Computed values

In in place of one Ti atom 0.8 Å below the Si/Ti-terminated TiSi(210) surface, axes b < c < a, In relaxes off the site by rev-vdW-DF2 → height of In above the clean surface's top atoms 0.10 Å, displacement of In from the lattice site 0.94 Å, distance from In to the nearest Si 2.68 Å, distance from In to the nearest Ti 3.13 Å, Bader charge of In 0.27 e, largest displacement of a host atom 0.21 Å
In in place of one Ti atom 0.2 Å below the TiN(100) surface, In relaxes off the site by rev-vdW-DF2 (remark: run without spin, though it may be magnetic) → height of In above the clean surface's top atoms 1.33 Å, displacement of In from the lattice site 1.50 Å, distance from In to the nearest N 2.59 Å, Bader charge of In 0.62 e, largest displacement of a host atom 0.10 Å